- amorphous In-Ga-Zn oxide (In:Ga:Zn = 4:1:1), O atom (bonded to 3 In; 2.78 Å from the defect) at an O vacancy holding two H (charge 0; as two H on metals; the missing O was bonded to 4 In; nearest metals In at 2.1 Å, In at 2.2 Å, In at 2.3 Å, In at 2.4 Å and Ga at 3.2 Å): r²SCAN (remark: such values missed their lab check; a learned potential made the glass) ¹⁷O C_Q 5.54 MHz, asymmetry parameter η of the electric field gradient tensor 0.33
- unsupported (112) nanosheet comprising 8 cationic layers of t-Hf0.5Zr0.5O2 (P42/nmc), indices defined for lattice constants 3.6, 3.6, 5.2 Å, hafnium and zirconium occupying alternate planes, double-sided adsorption with 3 HCl per side in a 37 Å² cell: r²SCAN+rVV10 (remark: not checked against measurements; it may have no barrier to the lower form; sensitive to the arrangement of H; only metastable) d_1,2 (cation layers numbered from the higher-E_vac surface) 1.762 Å, d_2,3 (cation layers numbered from the higher-E_vac surface) 1.820 Å, d_3,4 (cation layers numbered from the higher-E_vac surface) 1.817 Å, d_4,5 (cation layers numbered from the higher-E_vac surface) 1.823 Å, d_5,6 (cation layers numbered from the higher-E_vac surface) 1.794 Å, d_6,7 (cation layers numbered from the higher-E_vac surface) 1.903 Å